Computed values

crystal & space group & system & observed & functional & remark & result \\
\hline
GaAl$_4$N$_5$ & Immm, #71 & at 6 GPa & - & DFT (PBEsol) & - & lowest optical phonon at the zone centre (negative if imaginary) 176.4 cm⁻¹; mean lattice thermal conductivity at 300 K 34.85 W/(m K); mean lattice thermal conductivity at 300 K with a single isotope of each element 35.08 W/(m K) \\
Cs$_2$PdC$_2$ & P$\bar{3}$m1, #164 & - & - & GW (G₀W₀@HSE06) & - & calculated band gap 2.9 eV \\
Sr$_2$CaI$_6$ & P$\bar{6}$2m, #189 & - & - & MACE-MPA-0 (machine-learned potential) & - & elastic constant C11 26.18 GPa; elastic constant C12 35.81 GPa; elastic constant C13 20.48 GPa; elastic constant C33 30.80 GPa; elastic constant C44 12.37 GPa; highest zone-centre vibration of the computed cell 109.0 cm⁻¹ \\
Mg$_2$PtCu & Cmmm, #65 & on the lattice of Mg2PtPd & - & r2SCAN meta-GGA & - & density of states within about 0.2 eV of the Fermi level 0.315 states/eV per atom; Drude plasma energy (mean over directions) 7.011 eV; resistivity times mean free path, ρλ (mean over directions) 10.16 10⁻¹⁶ Ω m² \\
GaAl$_3$Sb$_2$As$_2$ & Pmm2, #25 & - & - & r2SCAN meta-GGA & - & mean distance from Sb to its 4 nearest neighbours 2.630 Å \\
MnCo2Sn & Fm-3m & +1.12% shear strain between [110] and [001] & unstrained MnCo2Sn (Fm-3m): saturation moment per atom = 1.24 μB (low temperature compared to Tc, SQUID magnetometry) & r2SCAN meta-GGA & - & net magnetic moment 1.3 μB per atom \\
HfTiAsP & P$\bar{6}$m2, #187 & - & - & r2SCAN meta-GGA & - & volume 17 Å³ per atom \\
Ti2Mn2AlGa3 & I4mm & - & - & r2SCAN meta-GGA & doubtful & shear modulus (Hill average) 69.05 GPa; Young's modulus (Hill average) 170.6 GPa; highest zone-centre vibration of the computed cell 310.4 cm⁻¹; energy of mixing from TiMnAl2 and TiMnGa2 in the P4/mmm structure -1.905 meV/atom; Poisson's ratio (Hill average) 0.235; longitudinal speed of sound in a polycrystal 5.679 km/s \\
Ta$_5$W$_3$ & Cmmm, #65 & - & - & PET-MAD-S 1.6 (machine-learned potential) & - & bulk modulus 171 GPa \\
BaPbHgO$_2$Br$_2$ & Cm, #8 & - & - & SevenNet-l3i5 (machine-learned potential) & without LO-TO splitting & highest zone-center phonon frequency 555 cm⁻¹ \\
Ba4CaTe5 & I4/mmm & - & - & r2SCAN meta-GGA & without LO-TO splitting & highest zone-center phonon frequency 165 cm⁻¹ \\
Ta$_7$Cr & Cmmm, #65 & - & - & HSE06 hybrid DFT & - & density of states within about 0.2 eV of the Fermi level 0.960 states/eV per atom; shear modulus (Hill average) 43.15 GPa; Young's modulus (Hill average) 120.9 GPa; Poisson's ratio (Hill average) 0.401; longitudinal speed of sound in a polycrystal 4.074 km/s; transverse speed of sound in a polycrystal 1.654 km/s \\
BaTe3 & Cmcm & - & - & DFT-LDA & without LO-TO splitting & highest zone-center phonon frequency 171 cm⁻¹ \\
MoTaNb$_2$W$_4$ & C2/m, #12 & - & - & r2SCAN meta-GGA & - & formation energy -0.1 eV per atom \\
NaCu$_3$O$_2$ & P2, #3 & - & - & HSE06 hybrid DFT & - & formation energy -0.7 eV per atom \\
Cu$_2$CdSiTe$_3$Se & Cm, #8 & - & - & HSE06 hybrid DFT & doubtful & mean electron effective mass 0.12 electron masses \\
TaNbZn & P4/nmm, #129 & - & - & DFT (PBEsol) & - & resistivity times mean free path, ρλ (along c) 17.38 10⁻¹⁶ Ω m² \\
Cd$_3$HgZn$_2$Te$_6$ & Cm, #8 & +3% biaxial strain in the (100) plane, other dimensions held & - & HSE06 hybrid DFT & - & calculated band gap 1.1 eV \\
CuAg & Pmmn, #59 & - & - & EAM (force field) & - & volume 15 Å³ per atom \\
Y$_2$InBiO$_7$ & Ama2, #40 & - & - & SevenNet-0 (machine-learned potential) & doubtful: the cell and its end members may not have kept one structure & energy of mixing from Y3BiO7 and In3BiO7 in the Cmcm structure -12.24 meV/atom \\
Co$_2$ZrGe$_2$ & I4/mmm, #139 & +0.8% biaxial strain in the (110) plane & - & HSE06 hybrid DFT & without LO-TO splitting & highest zone-center phonon frequency 344 cm⁻¹ \\
MnIrGa & I4mm, #107 & - & - & DFT (PBEsol) & not the ground state & lowest optical phonon at the zone centre (negative if imaginary) 126.9 cm⁻¹ \\
CoNi$_2$Al$_3$ & P$\bar{3}$m1, #164 & - & - & r2SCAN+rVV10 & - & formation energy -0.6 eV per atom \\
TaIrSi & F$\bar{4}$3m, #216 & -0.75% biaxial strain in the (001) plane & - & r2SCAN meta-GGA & - & lowest optical phonon at the zone centre (negative if imaginary) 202.2 cm⁻¹; mean lattice thermal conductivity at 300 K 50.10 W/(m K); lattice thermal conductivity across the c axis at 300 K 50.60 W/(m K); lattice thermal conductivity along the c axis at 300 K 49.10 W/(m K); mean lattice thermal conductivity at 300 K with a single isotope of each element 50.69 W/(m K) \\